Calculated properties

CSi in No. 216, F substituting for C at the C core of a 90° Shockley partial, Burgers vector 1/6⟨112⟩, line along ⟨110⟩, glide plane (111), core structure: glide set, with the double-period reconstruction, one defect per 12.3 Å of line; HSE06 on r²SCAN geometries (remark: not checked against measurements); most stable charge state (at the core, Fermi level at mid-gap) 1 e; most stable charge state (in the bulk, Fermi level at mid-gap) 2 e; transition level above the bulk valence band (+3/+2, in the bulk) 1.09 eV; transition level above the bulk valence band (+2/+1, in the bulk) 1.24 eV
bare (0001)-oriented Ru, band of the in-plane vibration of H bonded to three Ru (the 2nd highest in wavenumber of 3 such; one mode per cell) at the reacting site after the step SiH2Cl* → SiH2* + Cl* (earlier: SiH2Cl2 dissociates at its bond to Cl), cell area 1.0 nm²; DFT (PBEsol) (remark: such values missed their lab check in r2SCAN+rVV10; two H had left the Si atom beforehand, which the equation doesn't show; the product may have lower forms); harmonic wavenumber 878 cm-1
InN in No. 186, wurtzite phase, under uniaxial tensile stress in the [0001] direction; r2SCAN meta-GGA; distance between the In-N neighbours that the load stretches most (at 0% tensile strain) 2.171 Å; distance between the In-N neighbours that the load stretches most (at 1% tensile strain) 2.177 Å; distance between the In-N neighbours that the load stretches most (at 2.5% tensile strain) 2.188 Å; distance between the In-N neighbours that the load stretches most (at 5% tensile strain) 2.213 Å; distance between the In-N neighbours that the load stretches most (at 7.5% tensile strain) 2.245 Å; distance between the In-N neighbours that the load stretches most (at 10% tensile strain) 2.286 Å
CW2 in No. 162, F hopping between interstitial positions; PBEsol on rescaled r²SCAN geometries (remark: not checked against measurements; reaching this path from the most stable site may cost more); migration barrier for diffusion in three dimensions (without zero-point energy) 2.33 eV; migration barrier for diffusion in three dimensions (with zero-point energy from r2SCAN) 2.37 eV
a-InGaZnO4 (6.9 OH/nm²), reaction O-H* + InCp → O-In* + CpH (first ligand exchange), 1.16 nm² supercell; transition-state theory on rev-vdW-DF2//r²SCAN+rVV10 (remark: r2SCAN+rVV10 missed its lab check on barriers; a higher saddle may lie on the way; one patch of a glass that a learned potential made); log10 of the rate constant of crossing the barrier in s⁻¹ (from the adsorbed state, 400 °C) 9.9
diamond (C), Ge_C–Al_C, most stable geometry for each charge state; r2SCAN meta-GGA (remark: the pair may not be bound); transition level above valence band (+1/0) 2.03 eV; pressure coefficient of the transition level's height above the valence band (+1/0) 11 meV/GPa; pressure coefficient of the transition level's depth below the conduction band (+1/0) -6 meV/GPa
β-N4Si3 in No. 176, point defect Y_Si, best-case growth conditions for incorporation, μ_Y = -3.21 eV and μ_Si = -1.6 eV with the elemental standard states as zero; r²SCAN with HSE06 band edges (remark: not converged with the cell's size; not checked against measurements); formation energy with Fermi level at valence band top (charge -2) 12.09 eV
substitutional carbon (C_O) near the interface in an amorphous HfO2-on-In3GaZn2O8 stack, both layers amorphous, z = 6.4 Å into amorphous In3GaZn2O8, with z = 0 at interface 2; r2SCAN meta-GGA (remark: one site in one model; shallow levels aren't counted; includes a wider rearrangement of the stack); stable charge across the gap of amorphous In3GaZn2O8 6 e